Calculations on Li2CaPbCl6 (space group R3) (-1.5% uniaxial strain along [0001]) with GGA-PBEsol (remark: doubtful) yield a harmonic average of the effective mass of holes over crystal directions of 2.435 m_e.
Calculations on RuPt2Ni2Al5 (space group P4mm, no. 99) with WC (remark: doubtful: it includes the strain energy of another functional's geometry) yield a formation enthalpy of -0.79 eV per atom.
With DFT-LDA, we obtain for ludlockite PbFe4As10O22 (+1% equibiaxial strain in (001), other strain components zero) (remark: not the ground state) a maximum local spin moment of 4.137 μ_B.
Calculations on BaRhO6I (space group P312, no. 149) (pressure: 5 GPa) with r2SCAN+rVV10 yield a V/N of 14.4 Å^3/atom.
With MACE-MPA-0+D3(BJ) (machine-learned potential), we obtain for Cd4SSe2Te (space group P-4m2) a formation enthalpy of -0.54 eV per atom.
With SOGGA11, we obtain for Mg3BN3 (space group P4/mmm) (+1.5% biaxial strain in the (100) plane, other dimensions held) an E_strained − E_unstrained of 4.384 meV per atom and an average of the two in-plane principal stresses (tension taken as positive) of 4.465 GPa.
Calculations on YGeTaO6 (space group P42nm) with OFR2 yield a harmonic average of the effective mass of holes over crystal directions of 2.387 m_e.
Calculations on PdPt2AgO6 (space group Cmmm, no. 65) ((001) plane strained biaxially by +2.4%) with r2SCAN meta-GGA yield a longest Ag–X distance (X = first-shell neighbor) of 2.600 Å and an out-of-plane strain normal to (001) of -2.222 %.
With r2SCAN meta-GGA, we obtain for ordered ZnHf0.5Zr0.5N2 (space group P2/m, no. 10) a formation enthalpy of -1.04 eV per atom.
Calculations on As2Se5 (space group C2/m) (on the lattice of As2Te5) with rev-vdW-DF2 yield a density of states N(E) averaged over approximately EF ± 0.2 eV of 0.351 states/eV per atom.
Calculations on BaNiO2 (space group Cmcm, no. 63) ((100) plane strained biaxially by +1.6%) with r2SCAN meta-GGA yield an average of the two in-plane principal stresses (tension taken as positive) of 2.873 GPa.
With GGA-PBEsol, we obtain for Au3CuInBi (space group P3m1, no. 156) (lattice parameters set to Ni3CuInBi values) a ⟨dNN⟩ of 2.559 Å and an average distance from the Au site to its first coordination shell of 2.792 Å.